r²SCAN + Boltzmann transport predicts that body-centered tetragonal indium has a ρa(673 K), phonon-limited of 22.6 uOhm cm, a ρph along the c axis at 673 K of 24.2 uOhm cm and a phonon-limited electrical resistivity at 673 K, averaged over directions of 23.1 uOhm cm.

PBEsol + Boltzmann transport predicts that Cu2Cd Laves phase [P63/mmc] (remark: the same calculation in r2SCAN missed its lab check) has a ρa(673 K), phonon-limited of 14.7 uOhm cm, a ρph along the c axis at 673 K of 18.8 uOhm cm and a phonon-limited electrical resistivity at 673 K, averaged over directions of 15.8 uOhm cm.

r²SCAN + SOC + Boltzmann transport predicts that tetragonal Sc2RuIn [P4/mmm] (remark: the same calculation in r2SCAN missed its lab check) has a ρa(673 K), phonon-limited of 44.8 uOhm cm, a ρph along the c axis at 673 K of 21.5 uOhm cm and a phonon-limited electrical resistivity at 673 K, averaged over directions of 32.9 uOhm cm.

PBEsol + Boltzmann transport predicts that hexagonal Ti5Si3 (pentatitanium trisilicide) [P63/mcm] (remark: the same calculation in r2SCAN missed its lab check) has a ρa(673 K), phonon-limited of 160 uOhm cm, a ρph along the c axis at 673 K of 74.6 uOhm cm and a phonon-limited electrical resistivity at 673 K, averaged over directions of 116 uOhm cm.

r²SCAN + Boltzmann transport predicts that CaCu5-type YCu5 (remark: this method missed its lab check) has a ρa(673 K), phonon-limited of 30.2 uOhm cm, a ρph along the c axis at 673 K of 13.6 uOhm cm and a phonon-limited electrical resistivity at 673 K, averaged over directions of 21.5 uOhm cm.

r²SCAN + Boltzmann transport predicts that L10 MgIn (remark: this method missed its lab check) has a ρa(673 K), phonon-limited of 11.6 uOhm cm, a ρph along the c axis at 673 K of 14.1 uOhm cm and a phonon-limited electrical resistivity at 673 K, averaged over directions of 12.3 uOhm cm.

RPBE + Boltzmann transport gives orthorhombic RuSb [Pnma] (remark: the same calculation in r2SCAN missed its lab check; the mean free path is too short for Boltzmann transport to be reliable) a ρa(673 K), phonon-limited of 246 uOhm cm, a ρph along the b axis at 673 K of 83.4 uOhm cm, a ρph along the c axis at 673 K of 172 uOhm cm and a phonon-limited electrical resistivity at 673 K, averaged over directions of 137 uOhm cm.

r²SCAN + SOC + Boltzmann transport predicts that tetragonal Pt2CuIn [P4/mmm] (remark: the same calculation in r2SCAN missed its lab check) has a ρa(673 K), phonon-limited of 23.5 uOhm cm, a ρph along the c axis at 673 K of 13.7 uOhm cm and a phonon-limited electrical resistivity at 673 K, averaged over directions of 19.0 uOhm cm.

r²SCAN + Boltzmann transport predicts that tetragonal CaNi2P2 [I4/mmm] (remark: this method missed its lab check) has a ρa(673 K), phonon-limited of 44.4 uOhm cm, a ρph along the c axis at 673 K of 23.8 uOhm cm and a phonon-limited electrical resistivity at 673 K, averaged over directions of 34.5 uOhm cm.

r²SCAN + Boltzmann transport predicts that rhombohedral Y2Rh3Ge [R-3m] (remark: this method missed its lab check) has a ρa(673 K), phonon-limited of 93.1 uOhm cm, a ρph along the c axis at 673 K of 38.1 uOhm cm and a phonon-limited electrical resistivity at 673 K, averaged over directions of 62.9 uOhm cm.

r²SCAN + Boltzmann transport predicts that 4H hexagonal silver has a ρa(673 K), phonon-limited of 4.49 uOhm cm, a ρph along the c axis at 673 K of 4.32 uOhm cm and a phonon-limited electrical resistivity at 673 K, averaged over directions of 4.43 uOhm cm.

RPBE + Boltzmann transport predicts that LuIr3B2 [P6/mmm] (remark: the same calculation in r2SCAN missed its lab check; the phonons aren't converged; the lattice has imaginary phonons at 295 K in one or more functionals; the mean free path is too short for Boltzmann transport to be reliable) has a ρa(673 K), phonon-limited of 273 uOhm cm, a ρph along the c axis at 673 K of 61.6 uOhm cm and a phonon-limited electrical resistivity at 673 K, averaged over directions of 127 uOhm cm.

PBEsol + Boltzmann transport gives h-Al2Ti (with b the longer of the a and b axes) (remark: the same calculation in r2SCAN missed its lab check) a ρa(673 K), phonon-limited of 33.8 uOhm cm, a ρph along the b axis at 673 K of 48.6 uOhm cm, a ρph along the c axis at 673 K of 57.7 uOhm cm and a phonon-limited electrical resistivity at 673 K, averaged over directions of 44.5 uOhm cm.

RPBE + Boltzmann transport predicts that hexagonal CaNi2Si [P63/mmc] (remark: the same calculation in r2SCAN missed its lab check) has a ρa(673 K), phonon-limited of 21.3 uOhm cm, a ρph along the c axis at 673 K of 122 uOhm cm and a phonon-limited electrical resistivity at 673 K, averaged over directions of 29.3 uOhm cm.

RPBE + Boltzmann transport gives D022 Al3Hf [I4/mmm] (Al3Ti-type structure) (remark: the same calculation in r2SCAN missed its lab check) a ρa(673 K), phonon-limited of 25.4 uOhm cm, a ρph along the c axis at 673 K of 27.5 uOhm cm and a phonon-limited electrical resistivity at 673 K, averaged over directions of 26.1 uOhm cm.

RPBE + Boltzmann transport predicts that φ-AgIn2 [I4/mcm] (remark: the same calculation in r2SCAN missed its lab check) has a ρa(673 K), phonon-limited of 34.6 uOhm cm, a ρph along the c axis at 673 K of 41.4 uOhm cm and a phonon-limited electrical resistivity at 673 K, averaged over directions of 36.6 uOhm cm.